DFT results

Q: What does Boltzmann equation in r2SCAN give for AlNbO3 [P-6m2] (temperature: 300, grain: 20)?
A: The average lattice thermal conductivity at 300 K from the Boltzmann transport equation with r2SCAN is 42.70 W/(m·K) and the κL (r2SCAN, T = 300 K, grain size 20 nm) is 11.6 W/(m·K).

In the lab, SnO2 (P42/mnm) shows a thermal conductivity of 30.3 W/(m K) (ceramic, 311 K, 98% SnO2, bulk density 6.62 g/cm3).
Task: estimate the Boltzmann equation in r2SCAN result for scrutinyite-type tin(IV) oxide.
Answer: average lattice thermal conductivity at 300 K from the Boltzmann transport equation with r2SCAN 27.57 W/(m·K)

Q: What does Boltzmann equation in r2SCAN give for LiIrS2 (lithium iridium sulfide) [P-3m1, no. 164] (temperature: 300)?
A: The average lattice thermal conductivity at 300 K from the Boltzmann transport equation with r2SCAN is 13.20 W/(m·K).